First-principles data

At the r2SCAN+rVV10 level, the band of the bend of SiH bonded to three Si (4 modes per cell) at the reacting site before the step Si-H* + HfBr4 → Si-HfBr3* + HBr on Si(100)-(2×1):H with one H bonded to each Si of every dimer (computational cell 1.2 nm² in area) shows a ν̃_harm of the band's lowest-wavenumber component of 613 cm^-1 and a highest harmonic normal-mode frequency within the band of 621 cm^-1.
At the r2SCAN+rVV10 level, the band of the in-plane vibration of H bonded to three Mo (mixed with the up-and-down vibration of H bonded to three Mo; 4 modes per cell) at the reacting site after the step H2 → H* + H* (H2 dissociates at a bond to H) on adsorbate-free Mo(110) (computational cell 1.1 nm² in area) (remark: such values missed their lab check in r2SCAN+rVV10; the product may have lower forms) shows a ν̃_harm of the band's lowest-wavenumber component of 793 cm^-1 and a highest harmonic normal-mode frequency within the band of 815 cm^-1.
According to r2SCAN+rVV10, the band of the rock of CH3 bonded to Si (mixed with the antisymmetric Si-C stretch of CH3 bonded to Si; the 3rd highest in wavenumber of 3 such; 2 modes per cell) at the reacting site after the step N-H* + SiMe3(NMe2) → N-SiMe3* + HNMe2 on AlN(101̄0) with 1 ML NH₂ atop surface Al and 1 ML H atop surface N (one per site) (computational cell 0.9 nm² in area) (remark: the product may have lower forms) has a ν̃_harm of the band's lowest-wavenumber component of 664 cm^-1 and a highest harmonic normal-mode frequency within the band of 672 cm^-1.
According to r2SCAN+rVV10, the band of the rock of CH3 bonded to Si (the highest in wavenumber of 3 such; 3 modes per cell) at the reacting site after the step SiMe3(NMe2) → SiMe3* + NMe2* on α-Al₂O₃(0001) surface without adsorbates (computational cell 1.4 nm² in area) (remark: such values missed their lab check in r2SCAN+rVV10; the product may have lower forms) has a ν̃_harm of the band's lowest-wavenumber component of 867 cm^-1, a highest harmonic normal-mode frequency within the band of 878 cm^-1, a harmonic vibrational frequency for an electric field normal to the surface of 868 cm^-1 and a harmonic vibrational frequency (E ∥ surface) of 874 cm^-1.
At the r2SCAN+rVV10 level, the band of the skeletal bend at N bonded to two C and Hf (mixed with the skeletal bend at Hf bonded to three N and O; 2 modes per cell) at the reacting site after the step O-H* + Hf(NEtMe)4 → O-Hf(NEtMe)3* + HNEtMe on amorphous SiO₂ with 4.1 OH/nm² (computational cell 1.5 nm² in area) (remark: such values missed their lab check in r2SCAN+rVV10; one small patch, and a learned potential made the glass; the product may have lower forms; less sure, as it couples to atoms that were held) shows a ν̃_harm of the band's lowest-wavenumber component of 422 cm^-1 and a highest harmonic normal-mode frequency within the band of 445 cm^-1.
At the r2SCAN+rVV10 level, the band of the C-H stretch of CH3 bonded to N (mixed with the antisymmetric C-H stretch of CH3 bonded to N; the 2nd highest in wavenumber of 3 such; 3 modes per cell) at the reacting site after the step N-H* + Hf(NMe2)4 → N-Hf(NMe2)3* + HNMe2 on β-phase Si₃N₄ (0001) surface with areal densities of 6.0 NH₂/nm² and 6.0 NH/nm² (computational cell 1.5 nm² in area) (remark: such values missed their lab check in r2SCAN+rVV10; the product may have lower forms) shows a ν̃_harm of the band's lowest-wavenumber component of 2945 cm^-1 and a highest harmonic normal-mode frequency within the band of 2955 cm^-1.
At the r2SCAN+rVV10 level, the band of the torsion of OH bonded to Ga (mixed with the skeletal bend at Ga bonded to four O; the lower in wavenumber of 2 such; 3 modes per cell) on hydroxylated β-Ga2O3(010), with 5.8 terminal OH and 5.8 bridging OH per nm² (1.4 nm² cell) (remark: such values missed their lab check in r2SCAN+rVV10; noisy force constants; less sure, as it couples to atoms that were held) shows a ν̃_harm of the band's lowest-wavenumber component of 411 cm^-1 and a highest harmonic normal-mode frequency within the band of 441 cm^-1.
According to r2SCAN+rVV10, the band of the N-H stretch of weakly hydrogen-bonded NH bonded to three Ga (6 modes per cell) on GaN(101̄0) with 1 ML OH atop surface Ga and 1 ML H atop surface N (one per site) (computational cell 1.0 nm² in area) has a ν̃_harm of the band's lowest-wavenumber component of 3343 cm^-1 and a highest harmonic normal-mode frequency within the band of 3347 cm^-1.
According to r2SCAN+rVV10, the band of the rock of SiH3 bonded to Ge (2 modes per cell) at the reacting site before the step SiH3* → SiH* + H2(g) (at two bonded surface atoms (Ge-SiH3 and Ge-H)) on otherwise hydrogen-covered germanium (110) face (computational cell 1.4 nm² in area) has a ν̃_harm of the band's lowest-wavenumber component of 495 cm^-1 and a highest harmonic normal-mode frequency within the band of 512 cm^-1.
According to r2SCAN+rVV10, the band of the C-H stretch of CH3 bonded to N (the lower in wavenumber of 2 such; 2 modes per cell) at the reacting site before the step NMe2* + H* → HNMe2 (earlier: HNMe2 dissociates at a bond to H) on adsorbate-free Ru(0001) (computational cell 1.0 nm² in area) (remark: such values missed their lab check in r2SCAN+rVV10) has a ν̃_harm of the band's lowest-wavenumber component of 2786 cm^-1 and a highest harmonic normal-mode frequency within the band of 2806 cm^-1.
At the r2SCAN+rVV10 level, the band of the rock of OH2 bonded to Zn (mixed with the wag of OH2 bonded to Zn; bend of OH bonded to three Zn; 4 modes per cell) on hydroxylated wurtzite ZnO(10-10), with 3.0 terminal OH, 3.0 bridging OH and 3.0 H2O per nm² (1.3 nm² cell) (remark: such values missed their lab check in r2SCAN+rVV10) shows a ν̃_harm of the band's lowest-wavenumber component of 1014 cm^-1 and a highest harmonic normal-mode frequency within the band of 1027 cm^-1.
According to r2SCAN+rVV10, the band of the antisymmetric Mo-C stretch of C bonded to Mo and O (mixed with the skeletal bend at Hf bonded to seven O; the higher in wavenumber of 2 such; 2 modes per cell) at the reacting site after the step Mo(CO)6 → Mo(CO)5* + CO on hydroxylated m-HfO₂(1̄11) (2.3 terminal OH and 2.3 μ-OH per nm²) (computational cell 1.3 nm² in area) (remark: such values missed their lab check in r2SCAN+rVV10; the product may have lower forms) has a ν̃_harm of the band's lowest-wavenumber component of 446 cm^-1 and a highest harmonic normal-mode frequency within the band of 454 cm^-1.
According to r2SCAN+rVV10, the band of the umbrella of SiH3 bonded to Si (2 modes per cell) at the reacting site after the step Si2H6(g) → SiH3* + SiH3* (at the two atoms of one dimer (bare Si and bare Si)) on otherwise H-covered Si0.25Ge0.75(001)-2×1 (2.5 nm² cell) (remark: the product may have lower forms) has a ν̃_harm of the band's lowest-wavenumber component of 849 cm^-1, a highest harmonic normal-mode frequency within the band of 865 cm^-1, a harmonic vibrational frequency for an electric field normal to the surface of 865 cm^-1 and a harmonic vibrational frequency (E ∥ surface) of 850 cm^-1.
According to r2SCAN+rVV10, the band of the bend of GeH bonded to two Ge and Si (2 modes per cell) at the reacting site before the step Si-H* + Hf(NMe2)4 → Si-Hf(NMe2)3* + HNMe2 on H-saturated Si₀.₅Ge₀.₅(100)-(2×1) with one H per dimerized surface atom (computational cell 1.2 nm² in area) (remark: one random arrangement of the alloy) has a ν̃_harm of the band's lowest-wavenumber component of 556 cm^-1 and a highest harmonic normal-mode frequency within the band of 561 cm^-1.